LAK predicts that Pt5PdGe2Si in Amm2 has a density of states within about 0.2 eV of the Fermi energy of 0.205 states/eV per atom.

rev-vdW-DF2 predicts that HgBiS2 in P3m1 (on the lattice of InBiS2) has a density of states within about 0.2 eV of the Fermi energy of 0.558 states/eV per atom and an avg. Fermi velocity vF of 2.779 10⁵ m/s.

rev-vdW-DF2 gives ordered Na₀.₅Li₀.₅ScTe₂ in P4/mmm, No. 123 (remark: doubtful) a density of states within about 0.2 eV of the Fermi energy of 0.190 states/eV per atom.

GGA-PBEsol predicts that CaTaPd₄P₄ in C2/m, No. 12 has a density of states within about 0.2 eV of the Fermi energy of 0.242 states/eV per atom.

GGA-PBE predicts that Ta2NbC3 in Immm has a density of states within about 0.2 eV of the Fermi energy of 0.321 states/eV per atom.

revPBE gives CoCu₃ in Cmmm, No. 65 a density of states within about 0.2 eV of the Fermi energy of 0.659 states/eV per atom, an avg. Fermi velocity vF of 4.099 10⁵ m/s, a degree of spin polarisation around EF of -49.63 % and a maximum local spin moment of 1.600 μ_B.

GGA-PBEsol gives Y₂NiAlO₆ in R3̄, No. 148 (+2% biaxial strain in the (0001) plane, other dimensions held) a density of states within about 0.2 eV of the Fermi energy of 0.345 states/eV per atom, a degree of spin polarisation around EF of 100 %, a maximum local spin moment of 0.755 μ_B, a strain-induced change in total energy of 11.86 meV/atom and an average of the two in-plane principal stresses (tension taken as positive) of 9.342 GPa.

GGA-PBEsol predicts that hexagonal close-packed Al has a density of states within about 0.2 eV of the Fermi energy of 0.410 states/eV per atom, an avg. Fermi velocity vF of 15.05 10⁵ m/s, a VRH shear modulus G of 22.74 GPa, a Young's modulus E in the Hill approximation of 62.28 GPa, an elastic tensor component C11 of 121.3 GPa and an elastic tensor component C12 of 62.07 GPa. Experimentally, Al (Fm-3m) has a shear modulus of 24.5 GPa (commercial purity, 99.0% Al) and a Young's modulus of 70 GPa (thin rod).

DFT-LDA gives ordered Pt₃Sb₀.₅P₀.₅ in I4mm, No. 107 a density of states within about 0.2 eV of the Fermi energy of 0.405 states/eV per atom.

GGA-PBE gives ordered Sn₀.₅Ge₀.₅ in Fmmm, No. 69 a density of states within about 0.2 eV of the Fermi energy of 0.402 states/eV per atom.

GGA-PBEsol gives NiCoAl₂ in P4/mmm, No. 123 (on the lattice of RuCoAl2) a density of states within about 0.2 eV of the Fermi energy of 0.517 states/eV per atom, an avg. Fermi velocity vF of 4.488 10⁵ m/s, a degree of spin polarisation around EF of 13.85 % and a maximum local spin moment of 0.524 μ_B.

GGA-PBEsol gives fcc Ti a density of states within about 0.2 eV of the Fermi energy of 1.651 states/eV per atom and an avg. Fermi velocity vF of 3.553 10⁵ m/s.

rev-vdW-DF2 predicts that Th₂Cu in I4/mcm, No. 140 has a density of states within about 0.2 eV of the Fermi energy of 1.153 states/eV per atom.

r²SCAN+D3(BJ) predicts that WC-type MoN in P-6m2 has a density of states within about 0.2 eV of the Fermi energy of 0.526 states/eV per atom, an avg. Fermi velocity vF of 6.506 10⁵ m/s and a total-energy difference E − E_P63mc of 107.4 meV/atom.

GGA-PBE gives Cs₂AgGaCl₆ in P4/mmm, No. 123 (at 3 GPa) a density of states within about 0.2 eV of the Fermi energy of 0.104 states/eV per atom.

r2SCAN meta-GGA predicts that β-Sn (+1% biaxial strain in the (001) plane) has a density of states within about 0.2 eV of the Fermi energy of 0.469 states/eV per atom and an avg. Fermi velocity vF of 13.04 10⁵ m/s.

r2SCAN meta-GGA gives Ba₂Ru₂N₃F₃ in Fmm2, No. 42 a density of states within about 0.2 eV of the Fermi energy of 0.164 states/eV per atom.

GGA-PBE gives Cu₂ZnSnO₄ in P3̄m1, No. 164 a density of states within about 0.2 eV of the Fermi energy of 0.629 states/eV per atom.

AM05 gives Mn₆ZnGeC₂ in P4/mmm, No. 123 (+1% uniaxial strain along [001]) a density of states within about 0.2 eV of the Fermi energy of 0.769 states/eV per atom, a degree of spin polarisation around EF of -32.26 % and a maximum local spin moment of 1.859 μ_B.

DFT-LDA gives TiSnS₂Se₂ in C2/m, No. 12 (+1% uniaxial strain along [010]) a density of states within about 0.2 eV of the Fermi energy of 0.310 states/eV per atom.

GGA-PBE gives CuInSn in I4mm, No. 107 (at 1 GPa) (remark: doubtful) a density of states within about 0.2 eV of the Fermi energy of 0.481 states/eV per atom and an avg. Fermi velocity vF of 9.773 10⁵ m/s.

DFT-LDA gives rutile-type WO₂ a density of states within about 0.2 eV of the Fermi energy of 0.296 states/eV per atom.

LAK predicts that LaRh₂InPb in I4mm, No. 107 has a density of states within about 0.2 eV of the Fermi energy of 0.511 states/eV per atom.

WC predicts that TaNbN2 in P-6m2 (+1.2% biaxial strain in the (10-10) plane) has a density of states within about 0.2 eV of the Fermi energy of 0.188 states/eV per atom and an avg. Fermi velocity vF of 4.338 10⁵ m/s.

GGA-PBEsol gives RhAl₃ in P4/mmm, No. 123 a density of states within about 0.2 eV of the Fermi energy of 0.387 states/eV per atom.

GGA-PBEsol predicts that Nb₂Mo₅ in Fmmm, No. 69 (+2% uniaxial strain along [100]) has a density of states within about 0.2 eV of the Fermi energy of 0.532 states/eV per atom, a strain-induced change in total energy of 6.419 meV/atom and a stress along the uniaxial loading direction (positive for tension) of 6.778 GPa.

GGA-PBEsol gives CaMnFeP2 in I-4m2 (-1% biaxial strain in the (001) plane) a density of states within about 0.2 eV of the Fermi energy of 0.872 states/eV per atom, a strain-induced change in total energy of 2.530 meV/atom and an average of the two in-plane principal stresses (tension taken as positive) of -2.838 GPa.

GFN1-xTB (tight binding) gives NbS₂ in R3̄m, No. 166 a density of states within about 0.2 eV of the Fermi energy of 1.081 states/eV per atom and an avg. Fermi velocity vF of 1.959 10⁵ m/s.

optB86b-vdW gives Sr2NbTiO6 in P4/mmm a density of states within about 0.2 eV of the Fermi energy of 0.204 states/eV per atom.

LDA+SOC predicts that β′-AgZn (+0.75% shear strain between [001] and [110]) has a density of states within about 0.2 eV of the Fermi energy of 0.242 states/eV per atom and an avg. Fermi velocity vF of 14.09 10⁵ m/s.

optB88-vdW predicts that NbSTe in P6̄m2, No. 187 (+1.2% shear strain between [1-100] and [0001]) has a density of states within about 0.2 eV of the Fermi energy of 1.114 states/eV per atom.

GGA-PBEsol gives Fe₂YSi₂ in I4/mmm, No. 139 a density of states within about 0.2 eV of the Fermi energy of 0.886 states/eV per atom, a free-carrier plasma energy averaged over all directions of 3.893 eV, an ab-plane unscreened plasma frequency of 3.372 eV, a c-axis Drude plasma frequency of 4.767 eV, a ρ0λ averaged over transport directions of 11.06 10⁻¹⁶ Ω m² and a ρ0λ within the basal plane of 13.38 10⁻¹⁶ Ω m².